Calculated properties

Calculations on Pb2HfNbO6 (space group I4mm) with DFT-r2SCAN yield a calculated density of 9.323 g/cm3, a mean nearest-neighbour distance of 2.125 angstrom, a lattice parameter a of 5.825 angstrom, a length of lattice vector c of 8.206 angstrom and a shortest Pb nearest-neighbor distance of 2.593 angstrom. With r²SCAN+rVV10, we obtain for ZrMo3Se2Te6 (space group P3m1) a calculated density of 7.022 g/cm3, a mean nearest-neighbour distance of 2.705 angstrom, a lattice parameter a of 3.578 angstrom, a length of lattice vector c of 27.78 angstrom and a mean Zr-site bond distance (CN = 6) of 2.767 angstrom. With DFT-PBEsol, we obtain for Na2LiGaF6 (space group Fm-3m) a calculated density of 3.454 g/cm3, a mean nearest-neighbour distance of 2.059 angstrom, a lattice parameter a of 7.692 angstrom and a mean Na-site bond distance (CN = 12) of 2.720 angstrom. Calculations on CdSnHg4Zn2Te8 (space group Cm) with DFT-r2SCAN yield a calculated density of 6.782 g/cm3, a mean nearest-neighbour distance of 2.775 angstrom, a lattice parameter a of 30.92 angstrom, a lattice constant b of 4.532 angstrom, a length of lattice vector c of 7.709 angstrom and a lattice parameter β (conventional cell) of 97.92 degrees. Calculations on AgCd6Sn (space group P4/mmm) with DFT-r2SCAN yield a calculated density of 8.602 g/cm3, a mean nearest-neighbour distance of 3.056 angstrom, a lattice parameter a of 4.407 angstrom, a length of lattice vector c of 8.957 angstrom and a mean Cd-site bond distance (CN = 12) of 3.134 angstrom. Calculations on 2H-WTe2 with r²SCAN+rVV10 yield a calculated density of 9.408 g/cm3, a mean nearest-neighbour distance of 2.726 angstrom, a lattice parameter a of 3.545 angstrom, a length of lattice vector c of 14.24 angstrom and a mean W-site bond distance (CN = 6) of 2.726 angstrom. As measured, WTe2 (orthorhombic, Pmn21) has a density of 9.44 g/cm³. Calculations on SrNiSO6 (space group P312) with DFT-r2SCAN yield a calculated density of 4.415 g/cm3, a mean nearest-neighbour distance of 1.775 angstrom, a lattice parameter a of 4.707 angstrom, a length of lattice vector c of 5.379 angstrom and a mean S-site bond distance (CN = 6) of 1.660 angstrom. With DFT-r2SCAN, we obtain for Ti3GaC (space group Pm-3m) ((001) plane strained biaxially by +1.5%) a calculated density of 5.127 g/cm3, a mean nearest-neighbour distance of 2.255 angstrom, a shortest center-to-vertex distance in the Ti coordination polyhedron of 2.061 angstrom, a largest Ti–ligand distance in the first coordination shell of 2.104 angstrom and a perpendicular strain ε⊥ along the (001) normal of -0.602 %.